First-principles data

SnAgPt6 [No. 123] by r2SCAN meta-GGA → density of states within about 0.4 eV of the Fermi level 0.810 states/eV per atom
2H-TaS2 [P63/mmc], Cl substituting for S, 1 in 16 by rVV10 → density of states within about 0.4 eV of the Fermi level 0.550 states/eV per atom
La2Mn3RhP4 [P-4m2] by mBEEF → density of states within about 0.4 eV of the Fermi level 0.760 states/eV per atom
AuCu2Sn3 [R-3c], neutral Cu vacancy, 24-atom cell by DFT (PBEsol) → density of states within about 0.4 eV of the Fermi level 0.354 states/eV per atom
RhIr2Nb [No. 123], zirconium-on-niobium substitution (Zr_Nb), 1 in 8 by HSE06 hybrid DFT → density of states within about 0.4 eV of the Fermi level 0.299 states/eV per atom
GaCo6Fe5 [No. 71], neutral iron antisite on the cobalt site (Fe_Co) (next to 6 Co, 6 Fe and 2 Ga), 24-atom cell by r2SCAN+rVV10 → density of states within about 0.4 eV of the Fermi level 0.316 states/eV per atom, spin polarisation near the Fermi level -6.51 %, net spin moment of the cell 49.12 μB, largest spin moment on one atom 3.065 μB
Al2IrRu3Ti2 [No. 123] by HSE06 hybrid DFT → density of states within about 0.4 eV of the Fermi level 0.229 states/eV per atom
GaCu4Y5 [No. 123], germanium-on-gallium substitution (Ge_Ga), 1 in 4 by optPBE-vdW → density of states within about 0.4 eV of the Fermi level 0.762 states/eV per atom
NbTiZr2N4 [No. 99], neutral titanium monovacancy (V_Ti), 32-atom cell by HISS → density of states within about 0.4 eV of the Fermi level 0.285 states/eV per atom
Nb3S4 [No. 176], palladium-on-niobium substitution (Pd_Nb), 1 in 12 by DFT (PBEsol) → density of states within about 0.4 eV of the Fermi level 0.406 states/eV per atom
Sn2AuRh [No. 164] by MS-PBEl → density of states within about 0.4 eV of the Fermi level 0.445 states/eV per atom
AuIr2Sc4 [No. 166] by AM05 → density of states within about 0.4 eV of the Fermi level 0.585 states/eV per atom
ordered Sn0.25Si0.75 [No. 156] by HSE12 → density of states within about 0.4 eV of the Fermi level 0.036 states/eV per atom
Os2B3 [P63/mmc], Mo substituting for Os, 1 in 16 by r2SCAN+SOC → density of states within about 0.4 eV of the Fermi level 0.172 states/eV per atom
MoPt2-type Pt2W by r2SCAN+SOC → density of states within about 0.4 eV of the Fermi level 0.501 states/eV per atom
Ga6Nb10C [No. 162] by r2SCAN meta-GGA → density of states within about 0.4 eV of the Fermi level 0.533 states/eV per atom
TiHf3C2S2 [No. 156], nitrogen-on-carbon substitution (N_C) (next to 3 Hf and 3 Ti), 1 in 8 by HSE06 hybrid DFT → density of states within about 0.4 eV of the Fermi level 0.212 states/eV per atom
Al6Cu3Ni2Pt [No. 99] by HSE06 hybrid DFT → density of states within about 0.4 eV of the Fermi level 0.192 states/eV per atom
famatinite Cu3SbS4 [No. 121] by DFT (PBEsol) → density of states within about 0.4 eV of the Fermi level 0.327 states/eV per atom
Ca2CuO3 [Immm], Se substituting for Cu, 1 in 5 by r2SCAN meta-GGA → density of states within about 0.4 eV of the Fermi level 0.112 states/eV per atom
Pt [Fm-3m], Si substituting for Pt, 1 in 27 by DFT (PBEsol) → density of states within about 0.4 eV of the Fermi level 1.315 states/eV per atom
Zn3Cu4 [No. 12] by WC → density of states within about 0.4 eV of the Fermi level 0.265 states/eV per atom
Si3CGe2 [No. 8], neutral silicon monovacancy (V_Si) (site 2 of 3), 36-atom cell by r2SCAN meta-GGA → density of states within about 0.4 eV of the Fermi level 0.108 states/eV per atom
Au14MnMg [No. 123], neutral magnesium antisite on the gold site (Mg_Au) (site 2 of 5), 32-atom cell by r2SCAN meta-GGA → density of states within about 0.4 eV of the Fermi level 0.301 states/eV per atom, spin polarisation near the Fermi level -8.67 %, net spin moment of the cell 9.256 μB, largest spin moment on one atom 4.475 μB